Simulation summary

the aqueous cleavage of the Si-O bond of Si(OSiH3)(CH3)2-OSiH3 (a cluster model of a low-k organosilicate) by F⁻ (3 further explicit waters, etchant at 1 mol/L, direct path with no adduct) was studied in PBE0-D3(BJ)/SMD//B3LYP-D4 (remark: this method missed its lab check), where its Gibbs energy of the reactant complex relative to the separated reactants (25 °C) equals 38.1 kJ/mol, its Gibbs energy of the transition state relative to the separated reactants (Si-F forms and Si-O breaks, 25 °C) equals 125.4 kJ/mol and its Gibbs energy of the product complex relative to the separated reactants (25 °C) equals 56.7 kJ/mol.
the aqueous cleavage of the Si-O bond of Si(OPO(OH)2)(OSiH3)2-OSiH3 (a cluster model of SiO2) by HF with H3O⁺ (associative route in 1 M pre-associated etchant with 3 extra explicit solvent waters) was studied in LC-ωPBE-D3(BJ)/SMD//B3LYP-D4 (remark: this method missed its lab check), where its Gibbs energy of the reactant complex relative to the separated reactants (25 °C) equals 7.1 kJ/mol, its Gibbs energy of the first transition state relative to the separated reactants (Si-F forms and H transfer, 25 °C) equals 49.3 kJ/mol, its Gibbs energy of the first intermediate relative to the separated reactants (adduct, 25 °C) equals 22.7 kJ/mol, its Gibbs energy of the second transition state relative to the separated reactants (H transfer, 25 °C) equals 31.9 kJ/mol, its Gibbs energy of the second intermediate relative to the separated reactants (adduct, 25 °C) equals 22.5 kJ/mol and its Gibbs energy of the third transition state relative to the separated reactants (Si-O breaks, 25 °C) equals 27.3 kJ/mol.
Within ωB97M-V/SMD//B3LYP-D4, the aqueous hydrolysis of the Si-N bond of Si(OSiH3)(NH2)2-NHSiH3 (SiON cluster model) assisted by H3PO4 (3 additional explicit water molecules, 1 M etchant, associative mechanism) (remark: this method missed its lab check) is found to have a Gibbs energy of the reactant complex relative to the separated reactants (25 °C) of 4.4 kJ/mol, a Gibbs energy of the first intermediate relative to the separated reactants (adduct, 25 °C) of -19.4 kJ/mol, a Gibbs energy of the second transition state relative to the separated reactants (2 H transfers, 25 °C) of -7.5 kJ/mol, a Gibbs energy of the second intermediate relative to the separated reactants (adduct, 25 °C) of -49.8 kJ/mol, a Gibbs energy of the third transition state relative to the separated reactants (Si-O forms, 25 °C) of -5.5 kJ/mol and a Gibbs energy of the third intermediate relative to the separated reactants (adduct, 25 °C) of -36.8 kJ/mol.
Within DLPNO-CCSD(T)/CBS//B3LYP-D4 plus ωB97M-V/SMD solvation, Ge–H cleavage of GeH2(GeH3)-H by OH⁻ (germanium cluster model, aqueous) (1 M etchant, +3 explicit H2O, direct reaction, no adduct formed) (remark: this method missed its lab check) is found to have a Gibbs energy of the reactant complex relative to the separated reactants (25 °C) of 30.4 kJ/mol, a Gibbs energy of the intermediate relative to the separated reactants (with the bond broken and a new group on the center, 25 °C) of 123.2 kJ/mol, a Gibbs energy of the second transition state relative to the separated reactants (H transfer, 25 °C) of 128.9 kJ/mol and a Gibbs energy of the product complex relative to the separated reactants (25 °C) of 15.7 kJ/mol.
Within r2SCAN-D4/SMD//B3LYP-D4, the aqueous cleavage of the Si-O bond of Si(OSiH3)2(CH3)-OSiH3 (a cluster model of a low-k organosilicate) by NH3 (3 further explicit waters, etchant at 1 mol/L, associative path) (remark: this method missed its lab check) is found to have a Gibbs energy of the reactant complex relative to the separated reactants (25 °C) of 33.1 kJ/mol, a Gibbs energy of the first transition state relative to the separated reactants (Si-N forms, 25 °C) of 71.1 kJ/mol, a Gibbs energy of the intermediate relative to the separated reactants (adduct, 25 °C) of 66.4 kJ/mol, a Gibbs energy of the second transition state relative to the separated reactants (Si-O breaks, 25 °C) of 129.1 kJ/mol and a Gibbs energy of the product complex relative to the separated reactants (25 °C) of 69.1 kJ/mol.
the aqueous cleavage of the Ge-O bond of GeH2(GeH3)-OH (a cluster model of germanium) by H2O2 (keeping its O-O bond) (3 additional explicit water molecules, 1 M etchant, associative mechanism) was studied in PBE0-D3(BJ)/SMD//B3LYP-D4 (remark: this method missed its lab check), where its Gibbs energy of the reactant complex relative to the separated reactants (25 °C) equals 15.8 kJ/mol, its Gibbs energy of the intermediate relative to the separated reactants (adduct, 25 °C) equals 91.9 kJ/mol and its Gibbs energy of the product complex relative to the separated reactants (25 °C) equals 18.9 kJ/mol.
cleavage of the Si–C bond in SiF3-CH3, a molecular model of low-k organosilicate glass, by the HF2⁻ ion in water (1 further explicit water, etchant at 1 mol/L, associative path) was studied in DLPNO-CCSD(T)/CBS//B3LYP-D4 plus ωB97M-V/SMD solvation (remark: this method missed its lab check; with so few waters the separated reactants lie too high, so the etchant seems too reactive), where its Gibbs energy of the reactant complex relative to the separated reactants (25 °C) equals 30.3 kJ/mol, its Gibbs energy of the first transition state relative to the separated reactants (Si-F forms and H transfer, 25 °C) equals 34.4 kJ/mol, its Gibbs energy of the intermediate relative to the separated reactants (adduct, 25 °C) equals 3.8 kJ/mol, its Gibbs energy of the second transition state relative to the separated reactants (Si-F forms, Si-C breaks and 2 H transfers, 25 °C) equals 133.3 kJ/mol and its Gibbs energy of the product complex relative to the separated reactants (25 °C) equals -125.5 kJ/mol.
the aqueous cleavage of the Si-As bond of SiH2(OH)-AsH2 (a cluster model of arsenic-doped silicon) by HF (3 further explicit waters, etchant at 1 mol/L, associative path) was studied in PBE0-D3(BJ)/SMD//B3LYP-D4 (remark: this method missed its lab check), where its Gibbs energy of the reactant complex relative to the separated reactants (25 °C) equals 18.5 kJ/mol, its Gibbs energy of the first transition state relative to the separated reactants (Si-F forms and 2 H transfers, 25 °C) equals 55.1 kJ/mol, its Gibbs energy of the intermediate relative to the separated reactants (adduct, 25 °C) equals 46.1 kJ/mol, its Gibbs energy of the second transition state relative to the separated reactants (Si-As breaks and 2 H transfers, 25 °C) equals 50.4 kJ/mol and its Gibbs energy of the product complex relative to the separated reactants (25 °C) equals -53.0 kJ/mol.
Within ωB97M-V/C-PCM//B3LYP-D4, the aqueous cleavage of the Si-N bond of Si(OH)3-NHSiH3 (a cluster model of silicon nitride) by HO2⁻ (keeping its O-O bond) (3 additional explicit water molecules, 1 M etchant, associative mechanism) (remark: this method missed its lab check) is found to have a Gibbs energy of the reactant complex relative to the separated reactants (25 °C) of -17.6 kJ/mol, a Gibbs energy of the first transition state relative to the separated reactants (Si-O forms, 25 °C) of 26.4 kJ/mol, a Gibbs energy of the first intermediate relative to the separated reactants (adduct, 25 °C) of -0.3 kJ/mol, a Gibbs energy of the second transition state relative to the separated reactants (H transfer, 25 °C) of 37.8 kJ/mol, a Gibbs energy of the second intermediate relative to the separated reactants (adduct, 25 °C) of 20.2 kJ/mol and a Gibbs energy of the third transition state relative to the separated reactants (H transfer, 25 °C) of 25.1 kJ/mol.
hydrolysis of the Si–N bond in the silicon nitride cluster model Si(NH2)2(OH)-NHSiH3 by water in aqueous solution (3 additional explicit water molecules, pure water, associative mechanism) was studied in ωB97M-V/SMD//B3LYP-D4 (remark: this method missed its lab check), where its Gibbs energy of the reactant complex relative to the separated reactants (25 °C) equals 25.5 kJ/mol, its Gibbs energy of the first transition state relative to the separated reactants (Si-O forms, 25 °C) equals 58.7 kJ/mol, its Gibbs energy of the first intermediate relative to the separated reactants (adduct, 25 °C) equals 56.0 kJ/mol, its Gibbs energy of the second intermediate relative to the separated reactants (adduct, 25 °C) equals -4.7 kJ/mol, its Gibbs energy of the third transition state relative to the separated reactants (H transfer, 25 °C) equals 32.0 kJ/mol and its Gibbs energy of the third intermediate relative to the separated reactants (adduct, 25 °C) equals 30.7 kJ/mol.
the reaction SiH2(SiH3)-SiH3 + HCl (Si-Si cleavage, aqueous, Si cluster model) (3 additional explicit water molecules, 1 M preassociated etchant, direct pathway without adduct formation) was studied in DLPNO-CCSD(T)/CBS//B3LYP-D4 plus ωB97M-V/SMD solvation (remark: this method missed its lab check), where its Gibbs energy of the reactant complex relative to the separated reactants (25 °C) equals 31.6 kJ/mol, its Gibbs energy of the transition state relative to the separated reactants (Si-Cl forms, Si-Si breaks and H transfer, 25 °C) equals 135.2 kJ/mol and its Gibbs energy of the product complex relative to the separated reactants (25 °C) equals -29.3 kJ/mol.
Within LC-ωPBE-D3(BJ)/SMD//B3LYP-D4, the oxidation of the Ge–H bond in the germanium cluster model Ge(GeH3)F2-H by HO2⁻ in water (stepwise oxidation mechanism, 3 additional explicit waters, etchant concentration 1 mol/L) (remark: this method missed its lab check) is found to have a Gibbs energy of the reactant complex relative to the separated reactants (25 °C) of 22.6 kJ/mol, a Gibbs energy of the intermediate relative to the separated reactants (adduct, 25 °C) of -24.1 kJ/mol, a Gibbs energy of the second transition state relative to the separated reactants (H-O forms, Ge-H breaks, O-O breaks and H transfer, 25 °C) of 110.7 kJ/mol and a Gibbs energy of the product complex relative to the separated reactants (25 °C) of -426.9 kJ/mol.
Within LC-ωPBE-D3(BJ)/SMD//B3LYP-D4, H3PO4-mediated Ta–O bond scission in the Ta2O5 model cluster TaO(OH)2-OTaO(OH)2 in water (plus 3 explicit H2O, etchant conc. 1 M, route beginning with attachment of the incoming group to the metal) (remark: this method missed its lab check; includes the metal's uptake of water; the metal may hold too few waters; forms with a further bridge, which can be much lower, were left out) is found to have a Gibbs energy of the reactant complex relative to the separated reactants (25 °C) of -81.7 kJ/mol, a Gibbs energy of the first transition state relative to the separated reactants (Ta-O forms, 25 °C) of -65.6 kJ/mol, a Gibbs energy of the first intermediate relative to the separated reactants (with the bond whole and a new group other than water on the metal, 25 °C) of -108.0 kJ/mol, a Gibbs energy of the second transition state relative to the separated reactants (2 H transfers, 25 °C) of -78.8 kJ/mol, a Gibbs energy of the second intermediate relative to the separated reactants (with the bond whole and a new group other than water on the metal, 25 °C) of -111.3 kJ/mol and a Gibbs energy of the third transition state relative to the separated reactants (Ta-O breaks, 25 °C) of -63.4 kJ/mol.
the aqueous cleavage of the Si-C bond of Si(OSiH3)3-CH3 (a cluster model of a low-k organosilicate) by F⁻ (3 further explicit waters, etchant at 1 mol/L, associative path) was studied in r2SCAN-D4/SMD//B3LYP-D4 (remark: this method missed its lab check), where its Gibbs energy of the reactant complex relative to the separated reactants (25 °C) equals 39.7 kJ/mol, its Gibbs energy of the first transition state relative to the separated reactants (Si-F forms, 25 °C) equals 53.8 kJ/mol, its Gibbs energy of the intermediate relative to the separated reactants (adduct, 25 °C) equals 46.4 kJ/mol, its Gibbs energy of the second transition state relative to the separated reactants (Si-O forms, Si-C breaks and H transfer, 25 °C) equals 173.4 kJ/mol and its Gibbs energy of the product complex relative to the separated reactants (25 °C) equals -63.8 kJ/mol.
the breaking of the Sc-O bond in a cluster model of Sc2O3, Sc(OH)F(H2O)-OSc(OH)2(H2O), on reaction with OH⁻ in the aqueous phase (explicit solvation by 3 extra waters, 1 molar etchant, hydrolytic mechanism) was studied in LC-ωPBE-D3(BJ)/SMD//B3LYP-D4 (remark: this method missed its lab check; includes the metal's uptake of water; the metal may hold too few waters; forms with a further bridge, which can be much lower, were left out), where its Gibbs energy of the reactant complex relative to the separated reactants (25 °C) equals -81.1 kJ/mol, its Gibbs energy of the transition state relative to the separated reactants (Sc-O breaks, 25 °C) equals -36.8 kJ/mol and its Gibbs energy of the product complex relative to the separated reactants (25 °C) equals -46.1 kJ/mol.
the aqueous cleavage of the Si-N bond of Si(NH2)(OH)2-NHSiH3 (a cluster model of silicon nitride) by HF with H3O⁺ (3 further explicit waters, etchant at 1 mol/L, its parts already together, associative path) was studied in PBE0-D3(BJ)/SMD//B3LYP-D4 (remark: this method missed its lab check), where its Gibbs energy of the reactant complex relative to the separated reactants (25 °C) equals -23.6 kJ/mol, its Gibbs energy of the first transition state relative to the separated reactants (Si-F forms, 25 °C) equals -5.1 kJ/mol, its Gibbs energy of the first intermediate relative to the separated reactants (adduct, 25 °C) equals -52.6 kJ/mol, its Gibbs energy of the second transition state relative to the separated reactants (H transfer, 25 °C) equals -49.3 kJ/mol, its Gibbs energy of the second intermediate relative to the separated reactants (adduct, 25 °C) equals -69.0 kJ/mol and its Gibbs energy of the product complex relative to the separated reactants (25 °C) equals -109.4 kJ/mol.
Within ωB97M-V/C-PCM//B3LYP-D4, the aqueous-phase H2O2 oxidation of the Si(SiH3)F2-SiH3 cluster model of Si at its Si-Si bond (stepwise oxidation mechanism, 3 additional explicit waters, etchant concentration 1 mol/L) (remark: this method missed its lab check) is found to have a Gibbs energy of the reactant complex relative to the separated reactants (25 °C) of 24.2 kJ/mol, a Gibbs energy of the first transition state relative to the separated reactants (Si-O forms and H transfer, 25 °C) of 42.8 kJ/mol, a Gibbs energy of the intermediate relative to the separated reactants (adduct, 25 °C) of 47.7 kJ/mol, a Gibbs energy of the second transition state relative to the separated reactants (Si-O forms, Si-Si breaks, O-O breaks and H transfer, 25 °C) of 75.2 kJ/mol and a Gibbs energy of the product complex relative to the separated reactants (25 °C) of -530.1 kJ/mol.
the aqueous cleavage of the Ge-Ge bond of GeH3-GeH3 (a cluster model of germanium) by F⁻ (1 M etchant, +3 explicit H2O, direct reaction, no adduct formed) was studied in DLPNO-CCSD(T)/CBS//B3LYP-D4 plus ωB97M-V/SMD solvation (remark: this method missed its lab check), where its Gibbs energy of the reactant complex relative to the separated reactants (25 °C) equals 33.4 kJ/mol, its Gibbs energy of the first intermediate relative to the separated reactants (with the bond broken and a new group on the center, 25 °C) equals 140.7 kJ/mol, its Gibbs energy of the second intermediate relative to the separated reactants (with the bond broken and a new group on the center, 25 °C) equals 143.1 kJ/mol, its Gibbs energy of the third transition state relative to the separated reactants (H transfer, 25 °C) equals 167.1 kJ/mol and its Gibbs energy of the product complex relative to the separated reactants (25 °C) equals 67.7 kJ/mol.
Within PBE0-D3(BJ)/SMD//B3LYP-D4, the aqueous oxidation of the Si-H bond of Si(BH3⁻)(SiH3)(OH)-H (a cluster model of silicon with boron) by H2O2 (microsolvated by 3 additional waters, 1 mol/L etchant, concerted oxidation) (remark: this method missed its lab check) is found to have a Gibbs energy of the reactant complex relative to the separated reactants (25 °C) of 19.0 kJ/mol, a Gibbs energy of the transition state relative to the separated reactants (Si-O forms, H-O forms, Si-H breaks, O-O breaks and 4 H transfers, 25 °C) of 111.3 kJ/mol and a Gibbs energy of the product complex relative to the separated reactants (25 °C) of -416.2 kJ/mol.
the breaking of the Si-O bond in a cluster model of SiO2, SiF3-OSi(OSiH3)3, on reaction with OH⁻ in the aqueous phase (3 additional explicit water molecules, 1 M etchant, associative mechanism) was studied in ωB97M-V/C-PCM//B3LYP-D4 (remark: this method missed its lab check), where its Gibbs energy of the reactant complex relative to the separated reactants (25 °C) equals 39.7 kJ/mol, its Gibbs energy of the first intermediate relative to the separated reactants (adduct, 25 °C) equals -90.7 kJ/mol, its Gibbs energy of the second transition state relative to the separated reactants (Si-O forms, 25 °C) equals -58.0 kJ/mol, its Gibbs energy of the second intermediate relative to the separated reactants (adduct, 25 °C) equals -64.8 kJ/mol, its Gibbs energy of the third transition state relative to the separated reactants (Si-O breaks and 3 H transfers, 25 °C) equals -15.3 kJ/mol and its Gibbs energy of the product complex relative to the separated reactants (25 °C) equals -76.0 kJ/mol.
Within ωB97M-V/C-PCM//B3LYP-D4, the aqueous oxidation of the Ge-Ge bond of Ge(GeH3)(OH)2-GeH3 (a cluster model of germanium) by peracetic acid with HF (3 more explicit waters, c(etchant) = 1 mol/L, etchant preassembled, oxidation in multiple steps) (remark: this method missed its lab check) is found to have a Gibbs energy of the reactant complex relative to the separated reactants (25 °C) of 11.7 kJ/mol, a Gibbs energy of the intermediate relative to the separated reactants (adduct, 25 °C) of 20.4 kJ/mol and a Gibbs energy of the product complex relative to the separated reactants (25 °C) of -366.1 kJ/mol.
Within r2SCAN-D4/SMD//B3LYP-D4, the aqueous cleavage of the Si-N bond of Si(NH2)2(OH)-NHSiH3 (a cluster model of silicon nitride) by acetic acid (3 additional explicit water molecules, 1 M etchant, associative mechanism) (remark: this method missed its lab check) is found to have a Gibbs energy of the reactant complex relative to the separated reactants (25 °C) of -4.2 kJ/mol, a Gibbs energy of the first transition state relative to the separated reactants (Si-O forms, 25 °C) of 33.5 kJ/mol, a Gibbs energy of the first intermediate relative to the separated reactants (adduct, 25 °C) of 0.2 kJ/mol, a Gibbs energy of the second transition state relative to the separated reactants (H transfer, 25 °C) of 7.2 kJ/mol, a Gibbs energy of the second intermediate relative to the separated reactants (adduct, 25 °C) of -14.9 kJ/mol and a Gibbs energy of the third intermediate relative to the separated reactants (adduct, 25 °C) of -49.7 kJ/mol.
Within PBE0-D3(BJ)/SMD//B3LYP-D4, H3O⁺-assisted hydrolysis of Si(NH2)3–NHSi(CH3)3 (a cluster mimicking SiCN) at the Si–N bond in water (3 additional explicit water molecules, 1 M etchant, associative mechanism) (remark: this method missed its lab check) is found to have a Gibbs energy of the reactant complex relative to the separated reactants (25 °C) of -36.7 kJ/mol, a Gibbs energy of the first transition state relative to the separated reactants (Si-O forms, 25 °C) of -14.8 kJ/mol, a Gibbs energy of the first intermediate relative to the separated reactants (adduct, 25 °C) of -20.2 kJ/mol, a Gibbs energy of the second transition state relative to the separated reactants (H transfer, 25 °C) of -7.8 kJ/mol, a Gibbs energy of the second intermediate relative to the separated reactants (adduct, 25 °C) of -10.5 kJ/mol and a Gibbs energy of the third transition state relative to the separated reactants (2 H transfers, 25 °C) of -12.4 kJ/mol.
the aqueous cleavage of the Sn-O bond of Sn(CH3)(OH)2-OSn(OH)2CH3 (a cluster model of a tin-oxo resist) by F⁻ (3 further explicit waters, etchant at 1 mol/L, a path on which the metal first binds the new group) was studied in ωB97M-V/SMD//B3LYP-D4 (remark: this method missed its lab check; includes the metal's uptake of water; the metal may hold too few waters; forms with a further bridge, which can be much lower, were left out), where its Gibbs energy of the reactant complex relative to the separated reactants (25 °C) equals 18.4 kJ/mol, its Gibbs energy of the intermediate relative to the separated reactants (with the bond whole and a new group other than water on the metal, 25 °C) equals -32.0 kJ/mol, its Gibbs energy of the second transition state relative to the separated reactants (Sn-O breaks, 25 °C) equals 4.5 kJ/mol and its Gibbs energy of the product complex relative to the separated reactants (25 °C) equals -0.4 kJ/mol.